DFT results

formula	symmetry	case	method	remark	result	experimental value
Mg6SSe5	R3, rhombohedral	-	BLYP	-	hole effective mass m_h* harmonically averaged over directions 0.652 m_e	-
GeBi2Te4	-	nanosheet	WC	-	softest optical mode frequency at q = 0 (negative if unstable) 29.11 cm-1	-
tungsten chromium oxide (WCrO6)	P4cc, tetragonal	-	DFT (PBEsol)	doubtful: the gap is so narrow that the bands may be crossed or inverted	theoretical energy band gap 0.02 eV	-
manganese iodide	-	nanosheet	r2SCAN meta-GGA	not the ground state	maximum spin magnetic moment on a single atom 4.361 μB	-
iron gallium antimonide (Fe6GaSb)	P-6m2, hexagonal	alternating spin-up and spin-down (0001) planes	DFT (PBEsol)	-	D(E) averaged from about 0.2 eV below to about 0.2 eV above E_F 1.023 states/eV per atom; DOS spin polarization near E_F 4.71 %; maximum spin magnetic moment on a single atom 2.074 μB	-
yttrium indium aluminum nitride (YInAlN3)	I4mm, tetragonal	pressurized to 2.5 GPa	PBE0@PBE	-	theoretical energy band gap 2.79 eV	-
hafnium titanium nitride (Hf3Ti2N5)	R-3m, rhombohedral	[0001] axis strained uniaxially by -2%	PET-OMAD-S (machine-learned potential)	-	ΔE vs. the undeformed cell 3.526 meV atom⁻¹; uniaxial normal stress (compression negative) -5.409 GPa	-
Ti12In2TlSn intermetallic	P-6m2, hexagonal	[0001] axis strained uniaxially by +0.75%	DFT (PBEsol)	-	mean strain normal to the load axis -0.191 %	-
Ge3C	P3m1	-0.8% biaxial strain in the (0001) plane	GFN1-xTB (tight binding)	-	theoretical energy band gap 0.00 eV	-
TeSe	P4/mmm	-	DFT (PBEsol)	-	D(E) averaged from about 0.4 eV below to about 0.4 eV above E_F 0.605 states/eV per atom	-
PZT 50/50	P4mm, tetragonal	[001] axis strained uniaxially by -3%	DFT (PBE)	-	atomic volume 14.0 A^3/atom	-
Cd2Ge2S3Te	Pmmm	-	DFT-LDA	-	D(E) averaged from about 0.2 eV below to about 0.2 eV above E_F 0.128 states/eV per atom	-
niobium tungsten molybdenum oxide (Nb2WMoO8)	C2/m, monoclinic	-	DFT (PBE)	-	D(E) averaged from about 0.4 eV below to about 0.4 eV above E_F 0.454 states/eV per atom; DOS spin polarization near E_F -3.54 %; maximum spin magnetic moment on a single atom 0.499 μB	-
MoCaTe2Cl	I-4m2, tetragonal	-	PET-OMat-S (machine-learned potential)	doubtful: it relaxed to a cell whose proportions differ from the given one's by over 8%; without LO-TO splitting	highest phonon wavenumber at q = 0 (without LO–TO splitting) 226 cm-1	-
In7As3Sb4	Cm, monoclinic	-	PET-OMAD-S (machine-learned potential)	-	G_Hill 20.39 GPa; E_Hill 53.12 GPa; Poisson's ratio (Hill) 0.303; empirical Vickers hardness estimate 3.079 GPa; longitudinal sound velocity v_l (polycrystalline) 3.566 km/s; speed of sound (shear waves, polycrystal) 1.897 km/s	-
dipotassium disulfide	P63/mmc, hexagonal	-	BLYP	-	theoretical energy band gap 1.44 eV	-
NbTaLiAgO6	R3, rhombohedral	[0001] axis strained uniaxially by +2%	DFT (PBE)	-	theoretical energy band gap 2.29 eV	-
yttrium scandium gallium nitride (YScGaN3)	P3m1, trigonal	-	HSE06 hybrid DFT	-	theoretical minimum direct band gap 2.349 eV	-
zinc-blende GaSb	F-43m	-	PET-OMAD-S (machine-learned potential)	-	atomic volume 28.5 A^3/atom	-
Pb2SeTe	P4/mmm, tetragonal	[110] axis strained uniaxially by +1.5%	r2SCAN meta-GGA	-	softest optical mode frequency at q = 0 (negative if unstable) -58.92 cm-1	-
Si4C3Ge	Pmm2, orthorhombic	-	rev-vdW-DF2	-	longest Si bond length in the first coordination shell 2.442 Å	-
Na2FeO3	Cmc21	+1% biaxial strain in the (001) plane, other dimensions held	DFT (PBEsol)	-	magnetization M 0.00 μB per atom	-
indium gallium phosphide (In4GaP5)	Imm2, orthorhombic	uniaxially strained by -3.6% along [001], zero transverse strain	DFT (PBEsol)	-	theoretical energy band gap 0.85 eV	unstrained Ga0.2In0.8P (alloy, F-43m): band gap 1.54 eV (single crystal, 300 K, direct, absorption)
BiFeSrPbO6	F-43m, cubic	pressurized to 9 GPa	DFT (PBEsol)	not the ground state	magnetization M 0.29 μB per atom	-